- monoclinic AgScSn<sub>2</sub>Te<sub>4</sub> (space group P2/m): DFT-HSE06 calculated minimum direct band gap 0.39 eV, bandgap calculated with spin–orbit coupling (SOC) 0.06 eV, calculated direct gap E<sub>g</sub>,dir with spin-orbit coupling included 0.27 eV
- triclinic C<sub>10</sub>H<sub>9</sub>CuN<sub>2</sub>O<sub>8</sub> (space group P-1): DFT-HSE06 calculated minimum direct band gap 2.18 eV, bandgap calculated with spin–orbit coupling (SOC) 2.17 eV